Simulation summary

Q: What does HISS give for La2S3 (space group C2/m, No. 12)?
A: The theoretical smallest direct gap is 3.352 eV.
In the lab, La2S3 (γ, Th3P4-defect structure, I-43d) shows an optical gap of 2.9 eV.